formula & symmetry & theory & calculated energy band gap [eV] \\
\hline
monoclinic Cu$_{2}$ZnSnTeSe$_{3}$ & Cm, no. 8 & HSEsol & 0.57 \\